First-principles data

- CuSbS2 in Pnma, (100) surface, 12.0 Å film: DFT-PBEsol surface energy 0.47 J/m2
- ordered AlAs0.875P0.125 in #156: SevenNet-l3i5 (machine-learned potential) cell volume per atom 23.1 Å^3/atom
- TiNb5CrWC4 in Pm: DFT-PBEsol average bond length from W to its 3 closest atoms 2.117 Å, average bond length from Cr to its 3 closest atoms 2.001 Å
- In4GaAlN6 in #8: PET-OMAD-S (machine-learned potential) bulk elastic modulus 149 GPa
- AgNiCuAl in P4mm, (110) surface, 6.2 Å film: DFT (r2SCAN) (remark: doubtful: it includes the strain energy of another functional's geometry) surface energy 1.43 J/m2
- TiNb2Co4Al5 in Pm: SevenNet-0 (machine-learned potential) cell volume per atom 14.0 Å^3/atom
- Co3Al4 in #12, (001) surface plane, 13.5 Å thick layer: PW91 (remark: doubtful: it includes the strain energy of another functional's geometry) surface energy 1.71 J/m2
- L12 Cu3Au, (111) surface plane, 4.3 Å thick layer: DFT-PBEsol surface energy 1.37 J/m2